Computed values

initially bare TiN(111), ending in Ti, then modified (N replaced by 3 Cl: 3.2 per nm²), recoil ejection of Cl from the surface, outermost Cl atom with 3 Cl-Ti bonds to the surface, 5.047 eV recoil along the outward surface normal, 0.93 nm² cell, 0 K, single trajectory | r²SCAN molecular dynamics | spin moment inside the atomic spheres of the chlorine at 10.07 fs: 0.00 Bohr magnetons | spin moment inside the atomic spheres of the chlorine at 21.82 fs: 0.00 Bohr magnetons | spin moment inside the atomic spheres of the chlorine at 35.43 fs: 0.01 Bohr magnetons | spin moment inside the atomic spheres of the chlorine at 48.54 fs: 0.01 Bohr magnetons | spin moment inside the atomic spheres of the chlorine at 65.38 fs: 0.13 Bohr magnetons | spin moment inside the atomic spheres of the chlorine at 85.03 fs: 0.28 Bohr magnetons